{"formula": "tetragonal In₃AuPd₄", "sg": "P4/mmm", "xc": "r²SCAN+rVV10", "computed band gap [eV]": 0.00}
{"formula": "orthorhombic SnLa₂As", "sg": "Cmcm", "xc": "Eliashberg theory (on r²SCAN's linear response, with PBEsol's spin-orbit correction)", "product of λ and the phonons' mean square energy in r2SCAN, with any correction for spin-orbit coupling [meV²]": 64, "logarithmic mean energy of the phonons that couple in r2SCAN, with any correction for spin-orbit coupling [meV]": 9.6}
{"formula": "rhombohedral GaPdSr₂", "sg": "R3m", "xc": "r2SCAN meta-GGA", "ratio of the second-greatest to the greatest of the three principal plasma energies": 1, "share of sunlight that a flat surface absorbs [%]": 34, "transmittance of daylight through a film 10 nm thick [%]": 58, "plasmonic quality −ε1/ε2 at 633 nm": 1.35, "reflectance at 633 nm [%]": 64, "contrast of the reflectance between polarisations at 633 nm [points]": 32}
{"formula": "tetragonal Cu₁₃Pd₃", "sg": "P4/mmm", "xc": "r²SCAN, Reuss's bound at 300 K", "Reuss bulk modulus at 300 K by r2SCAN [GPa]": 156.6}
{"formula": "HoCoGe", "sg": "Pnma", "xc": "r2SCAN meta-GGA", "bulk modulus [GPa]": 86}
{"formula": "tetragonal Ag₇Cu₂", "sg": "I4/mmm", "xc": "r2SCAN meta-GGA", "density [g/cm³]": 10.18, "energy above competing phases [meV/atom]": 35, "cohesive energy [eV/atom]": 3.06, "states at Fermi level [per eV per atom]": 0.27}
{"formula": "(213) tetragonal CuRh₃ surface", "sg": "I4/mmm", "xc": "r2SCAN meta-GGA", "work function [eV]": 4.86}
{"formula": "orthorhombic CrSF", "sg": "Pmmn", "xc": "HSE06 hybrid DFT", "computed band gap [eV]": 1.58}
{"formula": "rhombohedral Ba₂PCl", "sg": "R3̄m", "xc": "r2SCAN meta-GGA", "magnetic moment [μB per atom]": 0.00}
{"formula": "tetragonal Ir₂ScSi₂", "sg": "I4/mmm", "xc": "r2SCAN meta-GGA", "shear modulus [GPa]": 102, "Young's modulus [GPa]": 261}
{"formula": "Fe3InSi2", "sg": "P6/mmm", "xc": "r2SCAN meta-GGA", "formation energy [eV per atom]": -0.10}
{"formula": "chalcopyrite AlCuTe₂", "xc": "r2SCAN meta-GGA", "lattice thermal conductivity in its best direction at 300 K by the Boltzmann equation in r2SCAN [W/(m K)]": 9.90, "rise in the lattice thermal conductivity in r2SCAN at 300 K with one isotope of each element [%]": 2.37}
{"formula": "fluorite-type SrCl2", "sg": "Fm-3m", "xc": "rev-vdW-DF2", "density [g/cm³]": 3.12, "energy above competing phases [meV/atom]": 6, "lab value": "density 3.052 g/cm³ (cubic, 298 K)"}
{"formula": "tetragonal ordered Mg₀.₂Zn₀.₈Te", "sg": "I4̄", "xc": "DD-r²SCANH with spin-orbit coupling", "excess of the least direct gap over the band gap by DD-r2SCANH [eV]": 0.00}
{"formula": "monoclinic WNiO₄", "sg": "P2/c", "xc": "HSE06 hybrid DFT", "remark": "without scattering by spins", "lattice thermal conductivity along a at 300 K by the Boltzmann equation in HSE06 [W/(m K)]": 7.14, "lattice thermal conductivity along b at 300 K by the Boltzmann equation in HSE06 [W/(m K)]": 5.68, "lattice thermal conductivity along c at 300 K by the Boltzmann equation in HSE06 [W/(m K)]": 10.49, "mean lattice thermal conductivity with one isotope of each element at 300 K by the Boltzmann equation in HSE06 [W/(m K)]": 7.83, "lattice thermal conductivity in its best direction at 300 K by the Boltzmann equation in HSE06 [W/(m K)]": 10.49}
{"formula": "Sc2Ni3Be", "sg": "P63/mmc", "xc": "anisotropic Eliashberg theory in r²SCAN", "superconducting temperature by anisotropic Eliashberg theory in r2SCAN, with any correction for spin-orbit coupling [K]": 0.1}
{"formula": "rhombohedral ErScB₂O₆", "sg": "R3̄", "xc": "r2SCAN meta-GGA", "density [g/cm³]": 5.10, "energy above competing phases [meV/atom]": 14}
{"formula": "trigonal Gd₂O₂Se", "sg": "P3̄m1", "xc": "Meep, on r²SCAN with the gap of HSE06", "wire-grid extinction ratio at 365 nm [dB]": 0.3, "wire-grid transmittance at 365 nm [%]": 96}
{"formula": "orthorhombic In₃Sr₇O₂", "sg": "Cmmm", "xc": "r2SCAN meta-GGA", "volume [Å³ per atom]": 28.6}
{"formula": "BaMnTeO6", "sg": "P312", "xc": "r²SCAN, from the elastic constants", "longitudinal sound speed of a polycrystal [km/s]": 5.65, "shear sound speed of a polycrystal [km/s]": 3.00, "Debye temperature from the elastic constants [K]": 400}
{"formula": "tetragonal Mo₂VO₆", "sg": "P4₂/mnm", "xc": "r²SCAN+U, with independent particles", "film's extinction coefficient k at 365 nm": 0.46, "film's refractive index n at 365 nm": 2.51}
{"formula": "cubic HfAu₃Te₄", "sg": "P4̄3m", "xc": "HSE06 hybrid DFT", "remark": "without scattering by electrons; metallic, and in good metals electrons carry most of the heat; the lattice part leaves out scattering by electrons, so may be too high", "lattice thermal conductivity along a at 300 K by the Boltzmann equation in HSE06 [W/(m K)]": 1.46, "lattice thermal conductivity along b at 300 K by the Boltzmann equation in HSE06 [W/(m K)]": 1.46, "lattice thermal conductivity along c at 300 K by the Boltzmann equation in HSE06 [W/(m K)]": 1.46, "mean lattice thermal conductivity with one isotope of each element at 300 K by the Boltzmann equation in HSE06 [W/(m K)]": 1.46, "lattice thermal conductivity in its best direction at 300 K by the Boltzmann equation in HSE06 [W/(m K)]": 1.46}
{"formula": "HfV2O6", "sg": "C2/m", "case": "start: r²SCAN", "xc": "DFT (r²SCAN)", "band gap of the r2SCAN run from which G0W0 starts [eV]": 0.92}
{"formula": "monoclinic ErNa₂KI₆", "sg": "C2", "xc": "r2SCAN meta-GGA", "electronic permittivity": 3.38}